Calculated properties

compound  symmetry  case  theory  result  measured
V2CAs  P63/mmc, No. 194  -  r²SCAN  crystal density 6.66 g/cc; signed distance to the hull of all other phases (positive above) 12 meV per atom; E_coh 5.58 eV per atom; D(E_F) 0.59 per eV per atom  density 6.63 g/cm³ (theoretical density from lattice parameters)
Ba8HfGe7O24  P1  no spin  HSE06  crystal density 5.17 g/cc  -
Zn4Cr3Sb(P2O7)4  P1  -  HSE06  crystal density 3.71 g/cc; signed distance to the hull of all other phases (positive above) 79 meV per atom  -
Zn2InPN4  Pmn21, No. 31  -  r²SCAN+rVV10  crystal density 6.05 g/cc; signed distance to the hull of all other phases (positive above) -25 meV per atom; E_coh 4.11 eV per atom  -